Simulation summary

When Al segregated at the Σ5 (310)[001] symmetric tilt grain boundary in fcc Cu (most stable site, one solute atom per 0.81 nm²) is calculated with r²SCAN, the shortest Al–Cu interatomic distance involving the solute is 2.59 Å, the Bader partial charge of the Al impurity atom is 1.41 e and the Voronoi atomic volume of segregated Al is 14.3 Å³.